Calculated properties

Cs2Cd3P2Se (space group P6/mmm) | DFT-PBE | formation energy per atom: 0.01 eV atom⁻¹
La2GaInO6 (space group P4/mmm) | DFT (LDA) | formation energy per atom: -2.80 eV atom⁻¹
Ba2SbTaO6 (space group Fm-3m) | DFT (LDA) | formation energy per atom: -2.84 eV atom⁻¹
ordered SnSSe0.75Te0.25 (space group P3m1, no. 156) | PBE+D3(BJ) | formation energy per atom: -0.39 eV atom⁻¹
YGaPb (space group P-62m, no. 189) | WC (remark: doubtful: it includes the strain energy of another functional's geometry) | formation energy per atom: -0.44 eV atom⁻¹
Fe2Pt3CoNi2 (space group Pmm2, no. 25) | SevenNet-0 (machine-learned potential) | formation energy per atom: -0.07 eV atom⁻¹
Zr4S2Se3Te3 (space group P3m1) | DFT (r2SCAN) (remark: doubtful: it includes the strain energy of another functional's geometry) | formation energy per atom: -1.28 eV atom⁻¹
PtPd3Si4 (space group Amm2, no. 38) | DFT-PBEsol | formation energy per atom: -0.61 eV atom⁻¹
HfTi2N3 (space group P-3m1, no. 164) | DFT-PBEsol (remark: doubtful: it includes the strain energy of another functional's geometry) | formation energy per atom: -1.93 eV atom⁻¹
ordered WS1.5Te0.5 (space group Imm2, no. 44) | MACE-MPA-0+D3(BJ) (machine-learned potential) | formation energy per atom: -0.68 eV atom⁻¹
Ni3SO6 (space group R3, no. 146) | DFT-PBE (remark: not the ground state) | formation energy per atom: -0.63 eV atom⁻¹
MoPtMn2 (space group F-43m, no. 216) | AM05 (remark: doubtful: it includes the strain energy of another functional's geometry) | formation energy per atom: 0.12 eV atom⁻¹
CuCrAsCl (space group R3m, no. 160) | PET-OMat-S (machine-learned potential) | formation energy per atom: -0.12 eV atom⁻¹
Cs2Pb2Cl3Br3 (space group Pmmm) | PBEsol+D3 (remark: doubtful: it includes the strain energy of another functional's geometry) | formation energy per atom: -1.60 eV atom⁻¹
Pb3HgTe4 (space group R3m, no. 160) | SevenNet-0 (machine-learned potential) | formation energy per atom: -0.30 eV atom⁻¹
MoMn (space group P4/mmm, no. 123) | DFT-PBEsol | formation energy per atom: 0.13 eV atom⁻¹